First-principles data

Task: estimate the r2SCAN+rVV10 result for AgSe2Y (R-3m).
Answer: electron mass (in the ab plane) 0.92 m_e and electron mass (along c) 0.15 m_e

Task: estimate the r2SCAN+U result for F6MgNiSr (P-31c).
Answer: electron mass (in the ab plane) 45 m_e

Task: estimate the r2SCAN+rVV10 result for TaTcS4 (Pm).
Answer: electron mass (along b) 1.6 m_e, electron mass (at 2° from a) 3.8 m_e and electron mass (at 2° from the normal to the ab plane) 37 m_e

Task: estimate the r2SCAN+rVV10 result for BeH3P (C2).
Answer: electron mass (at 17° from a) 0.64 m_e, electron mass (along b) 0.75 m_e and electron mass (at 17° from the normal to the ab plane) 0.83 m_e

Q: What does r2SCAN+U give for VP2O7 (P-1)?
A: The electron mass (at 11° from the normal to the ab plane) is 7.6 m_e and the electron mass (at 10° from b) is 31 m_e.

Q: What does r2SCAN give for Cd2O3Rb2 (P2_1/c)?
A: The electron mass (at 3° from the normal to the ab plane) is 0.26 m_e and the electron mass (across that direction) is 0.22 m_e.

Task: estimate the r2SCAN+rVV10 result for LiOSSb (Pca2_1).
Answer: electron mass (along a) 0.17 m_e, electron mass (along c) 0.96 m_e and electron mass (along b) 39 m_e

Q: What does r2SCAN+U give for MnWO4 (manganese tungstate) (C2/c)?
A: The electron mass (along b) is 3.2 m_e, the electron mass (at 3° from c) is 3.8 m_e and the electron mass (at 3° from the normal to the bc plane) is 14 m_e.

Task: estimate the r2SCAN+U result for Ca2LaMoO6 (P2_1/c).
Answer: electron mass (along b) 0.96 m_e, electron mass (along a) 0.98 m_e and electron mass (normal to the ab plane) 4.0 m_e

Task: estimate the r2SCAN result for mawsonite (Cu6Fe2S8Sn).
Answer: electron mass (in the ab plane) 2.8 m_e and electron mass (along c) 10 m_e

Q: What does r2SCAN give for F6LiNaTh (P4_2nm)?
A: The electron mass (in the ab plane) is 11 m_e.

Q: What does r2SCAN+rVV10 give for perovskite barium zirconium sulfide (Pnma)?
A: The electron mass (along b) is 0.26 m_e, the electron mass (along a) is 0.53 m_e and the electron mass (along c) is 0.58 m_e.